First-principles data

the reaction Rh(Me-amd)(CO)2(g) + 5/4 O2(g) → Rh(s) + 2 HCN(g) + 3 CO(g) + CH4(g) + 3/2 H2O(g) (Me-amd: N,N'-dimethylacetamidinate) was studied in ωB97M(2) with measured sublimation enthalpies (remark: the same calculation in ωB97M-V missed its lab check), where its ΔH(298 K) of reaction equals -2.54 eV.
the reaction Mo(PhEt)2(g) + 16 H2O(g) → Mo(s) + 16 CO(g) + 26 H2(g) (PhEt: ethylbenzene) was studied in ωB97M-V with measured sublimation enthalpies (remark: this method missed its lab check), where its ΔH(298 K) of reaction equals 19.91 eV.
the reaction Ir(acac)3(g) + 9 HCOOH(g) → Ir(s) + 24 CO(g) + 39/2 H2(g) (acac: acetylacetonate) was studied in ωB97M(2) with measured sublimation enthalpies (remark: the same calculation in ωB97M-V missed its lab check), where its ΔH(298 K) of reaction equals 19.85 eV.
Within ωB97M(2) with measured sublimation enthalpies, the reaction Ru(C2H5)Cp(CO)2(g) + 7/2 N2H4(g) → Ru(s) + 7 HCN(g) + 2 CO(g) + 17/2 H2(g) (remark: the same calculation in ωB97M-V missed its lab check) is found to have a ΔH(298 K) of reaction of 6.74 eV.